Simulation summary

formula; space group; case; functional; result
Hf2MgC; R3m; (11-20) face, 4.9 Å thick film; DFT-PBEsol; γ_surf 2.2 J m⁻²
Zn2IrTi; P2_1/m; -; PET-MAD-S 1.6 (machine-learned potential); K0 138 GPa